{"formula": "BaSnZr2O6", "sg": "Pmm2", "xc": "PBEsol", "remark": "doubtful", "hole effective mass (harmonic mean over directions) [m_0]": 2.234}